Calculated properties

Q: What does HSE06 give for the C_Si-S_O complex in alpha-quartz silicon dioxide (charge -1, spin 1/2, about C1 symmetry, nucleus: Si with 4 O at 1.60 to 1.62 Å, 2.71 Å from the atom with the most spin) (remark: a lower, rearranged state exists)?
A: The ∫(ρ↑ − ρ↓) dV over the atom's Voronoi cell is 0.006 electrons, the s contribution to the site's PAW-sphere spin magnetisation is 0.001 electrons, the p-orbital spin population in the atom's PAW sphere is 0.003 electrons and the integrated d spin density inside the atomic PAW sphere is 0.002 electrons.

Q: What does rev-vdW-DF2//r²SCAN+rVV10 give for adsorbed Mo(CO)₆ on a bare monoclinic HfO₂ (001) surface (associative (non-dissociative) adsorption at 0.95 nm⁻²) (remark: not checked against measurements; the surface is metastable, as it has a lower form; a bond of the surface opens)?
A: The adsorption energy (negative if bound) is -1.71 eV.